MnO2 (Fd-3m), neutral F interstitial, 24-atom cell; PBEsol (remark: not the ground state); net magnetic moment of the simulation cell (spin only) 23 μ_B; maximum local spin moment 2.577 μ_B
Na2FeSe2 (#72), neutral Va_Se center, 30-atom supercell; HISS (remark: not the ground state); net magnetic moment of the simulation cell (spin only) 22 μ_B; maximum local spin moment 3.552 μ_B
Sr2CoTaO6 (#225), K_Sr center, site fraction 1/8; PBEsol; net magnetic moment of the simulation cell (spin only) 1 μ_B; maximum local spin moment 0.193 μ_B
CaMg2MnSe4 (#69), As_Se center (next to 1 Ca, 4 Mg and 1 Mn), site fraction 1/16; SCAN+rVV10; net magnetic moment of the simulation cell (spin only) 1 μ_B; maximum local spin moment 4.404 μ_B
SrZrP2O8 (#2), Y_Zr center, site fraction 1/4; r2SCAN+rVV10; net magnetic moment of the simulation cell (spin only) 1 μ_B; maximum local spin moment 0.309 μ_B
ScOF (Fddd), Ti substituting for Sc, 1 in 8; r2SCAN+D3(BJ); net magnetic moment of the simulation cell (spin only) 1 μ_B; maximum local spin moment 0.756 μ_B
wurtzite indium antimonide, Te_In center, 5.56% Te-doped; optPBE-vdW (remark: doubtful); net magnetic moment of the simulation cell (spin only) 0.464 μ_B; maximum local spin moment 0.069 μ_B
tribarium silicate (#140), Cd_Si center, site fraction 1/4; PBEsol; net magnetic moment of the simulation cell (spin only) 2 μ_B; maximum local spin moment 0.279 μ_B
bixbyite indium oxide, Co_In center (site 1 of 2), site fraction 1/16; r2SCAN; net magnetic moment of the simulation cell (spin only) 4 μ_B; maximum local spin moment 3.074 μ_B
2H-tungsten disulfide, Y_W center, site fraction 1/8; r2SCAN+D3(BJ) (remark: doubtful: the moment doesn't fit the electron count, so bands are partly filled on this k-mesh); net magnetic moment of the simulation cell (spin only) 2.062 μ_B; maximum local spin moment 0.328 μ_B
Na2MnTeO6 (R3), Fe substituting for Mn, 1 in 4; PBEsol; net magnetic moment of the simulation cell (spin only) 11 μ_B; maximum local spin moment 2.485 μ_B
Ac2GeI2 (R-3m), As substituting for Ge, 1 in 7; rev-vdW-DF2 (remark: doubtful); net magnetic moment of the simulation cell (spin only) 0.435 μ_B; maximum local spin moment 0.009 μ_B
Bi2Se3O10 (#15), Te_Bi center, site fraction 1/4; r2SCAN; net magnetic moment of the simulation cell (spin only) 1 μ_B; maximum local spin moment 0.203 μ_B
tristrontium dibismuthide (#164), Ge_Bi center, site fraction 1/12; r2SCAN+D3(BJ); net magnetic moment of the simulation cell (spin only) 0.922 μ_B; maximum local spin moment 0.366 μ_B
ordered Mg0.5Zn0.5SiP2 (#82), Au_Mg center, site fraction 1/5; r2SCAN; net magnetic moment of the simulation cell (spin only) 0.926 μ_B; maximum local spin moment 0.148 μ_B
beta-UCdO4, neutral U_Cd center, 24-atom supercell; LDA+U; net magnetic moment of the simulation cell (spin only) 4 μ_B; maximum local spin moment 0.868 μ_B